Computed values

A free-standing 2.03 nm diameter [100] nanowire of TiSi2 [Fddd] (with a the shortest axis and c the longest, 111 atoms per repeat, as Ti37Si74, 300 K, current along the wire) was studied in PBEsol on rescaled r2SCAN geometries (remark: not checked against measurements), where its Sharvin conductance equals 19.9 G₀, its conductance per unit cross-section in the ballistic limit equals 0.479 ×10¹⁵ S/m², its ballistic G/A as a fraction of the bulk value equals 0.712 and its conductivity relative to bulk at the same constant relaxation time equals 0.393.
polar orthorhombic (Pca21) HfO2 with Sr on 6.25% of the cation sites and Mo on 6.25% of the cation sites (stress-free, one quasi-random Hf28Sr2Mo2O64 cell) was studied in DFT (LDA), where its mean strain-clamped static permittivity, electronic plus ionic equals 24.3, its ε_11^S (static, a = long axis) equals 21.3, its static dielectric constant along b at fixed strain equals 27.0 and its κ along the polar axis c (static, fixed strain) equals 24.6.
the aqueous cleavage of the Zn-S bond of Zn(OH)(H2O)2-SH (a cluster model of ZnS) by H3PO4 (3 further explicit waters, etchant at 1 mol/L, an alternative to the lowest path found, a path on which the metal first binds the new group) was studied in ωB97M-V/C-PCM//B3LYP-D4 (remark: this method missed its lab check; the metal has fewer neighbors than in many solids, so may react far more easily than its film; the metal may hold too few waters; ωB97M-V's barriers on metals are below measured ones), where its effective activation Gibbs energy at 25 °C (maximum rise above the lowest preceding minimum, reactants included) equals 72.2 kJ/mol.
Within transition-state theory on r2SCAN+rVV10 with PBEsol's prefactor, a single gold adatom at an A-type step, with its square microfacet, on Zr(0001) (remark: this method missed its lab check on barriers; the slab's magnetism may be an artefact) is found to have a hop frequency per pathway for crossing the descending step at 25 °C of 4000 s⁻¹, a hop frequency per pathway for crossing the descending step at 100 °C of 210000 s⁻¹, a hop frequency per pathway for crossing the descending step at 250 °C of 2e+07 s⁻¹ and a hop frequency per pathway for crossing the descending step at 400 °C of 2.4e+08 s⁻¹.
A Ga atom (in CH3Ga; bonded to C, and to 3 O of the surface) of the adsorbed product of the step O-H* + O-GaMe2* → (O)2GaMe* + CH4 (earlier: GaMe3 binds at O-H and loses Me as CH4) on hydroxylated wurtzite ZnO(0001), with 5.6 bridging OH per nm² (coverage 0.92 per nm²) was studied in HSE06 ΔSCF on r2SCAN+rVV10 geometries (remark: not checked against measurements; the slab has an unscreened polarization field; the product may have lower forms), where its Ga 2p3/2 core-level shift with respect to Ga bound to 3 C in gaseous Ga(CH3)3 equals -3.24 eV.
An O atom (neighbours Ga at 1.89 Å (which has 4 O), Ga at 1.93 Å (4 O), Ga at 1.98 Å (4 O); 2.02 Å from the defect) at an O vacancy (charge +2; the missing O was bonded to 3 Ga; nearest metals Ga at 2.3 Å, Ga at 2.3 Å, Ga at 2.5 Å, Ga at 3.1 Å and Ga at 3.1 Å) in a-Ga2O3 (1 eV line broadening, absolute energy scale set by the measured peak of ZnO) was studied in LAK with a full core hole on r2SCAN geometries (remark: not checked against measurements; a learned potential made the glass), where its O K-edge XAS peak cross-section (1st of 3 peaks) equals 1.40 Mb, its O K-edge XANES peak height (absolute cross section, 2nd of 3 peaks) equals 0.97 Mb and its O K-edge XAS peak height (absolute cross section, 3rd of 3 peaks) equals 0.39 Mb.
a slab model of the tetragonal Hf0.5Zr0.5O2 (101) surface (P42/nmc, free-standing, 6 cation layers) (indexed on a 3.6 × 3.6 × 5.2 Å cell, Hf and Zr in alternate planes, with 2 H2O taken up on each face, doped with 2 Y for Hf and 1 O vacancy per 45 Å² cell, dopants in the second cation layer at the face with the higher vacuum level before doping) was studied in LDA on r2SCAN+rVV10 geometries (remark: not checked against measurements; sensitive to the arrangement of H), where its ΔE_vac(doped) − ΔE_vac(undoped), both taken as the originally higher-E_vac face minus the originally lower one equals 0.42 eV.
Within PBE0-D3(BJ) on r2SCAN+rVV10 geometries, one Xe atom in amorphous GeS2 (at one cell's bottleneck, centred 1.48 Å from the nearest atom of the undisturbed glass, closest contact Xe to S 3.29 Å) (remark: not checked against measurements; a learned potential made the glass; the barrier is only a lower bound for its path; the top is approximate, as no saddle converged) is found to have an activation energy for permeation, from the gas phase to the top of the easiest path through the glass of 1.14 eV and an E_TS − E_min for diffusion (TS: highest point of the easiest path through the glass, min: lowest-energy site) of 1.32 eV.
Within r2SCAN+rVV10, a neutral In atom on Al's site in clean (110) surface of AlSb (1.61 nm² surface cell) (remark: this method missed its lab check) is found to have an energy change on moving the atom from the sixth layer to the top layer of -0.30 eV, a segregation energy, 6th atomic layer → 2nd atomic layer (negative = favourable) of -0.05 eV, a segregation energy, 6th atomic layer → 3rd atomic layer (negative = favourable) of -0.02 eV and a ΔE_seg (L6 → L4), <0 favourable of 0.00 eV.
An O atom (bonded to 3 In and 1 Zn at 1.92 to 2.44 Å) in amorphous In-Zn oxide (In:Zn = 5:1) (defect-free, quenched sample 7) was studied in HSE06 on r2SCAN geometries (remark: such values missed their lab check; a learned potential made the glass), where its oxygen-17 quadrupolar coupling C_Q equals 2.97 MHz.
Within DFT (r2SCAN), an interstitial Cu atom next to a substitutional C impurity at the O site (Cu(i)–C(O)) in alpha-Al2O3 (most stable geometry for each charge state) (remark: the spin is unsure; the supercell may bias an open shell's anisotropy; not checked against measurements) is found to have a lowest principal value of the force dipole tensor at defect charge q = +1, Fermi level at the top of the valence band (positive when it dilates the crystal) of 14.3 eV, an intermediate principal component of the defect elastic dipole in charge state +1, Fermi energy at the valence-band maximum, positive for a defect that expands the host of 16.1 eV and a maximum principal elastic dipole, charge +1, E_F − E_VBM = 0 (positive for expansion) of 40.5 eV.
a Ga DB backed by three N atoms near the interface of SiO2 with the polar faces of GaN (0.7 Å into the GaN from interface 1, the Ga face, (0001), of GaN against SiO2, total charge 0, reaction: among the atoms of Ga-H + HF, a step that breaks Ga-H and F-H and forms Ga-F, Ga-H and H-H) was studied in HSE06 + transition-state theory with a kT/h prefactor (remark: one path at one site in one model; a more direct path may be much lower; an end point may not be fully relaxed; the path dips below its start; r2SCAN's zero-point terms may not suit the hybrids; not checked against measurements), where its log10 of the forward rate constant (s⁻¹) from the ZPE-corrected barrier at 125 °C equals 10.6 and its log10 of the forward rate constant (s⁻¹) from the ZPE-corrected barrier at 400 °C equals 11.7.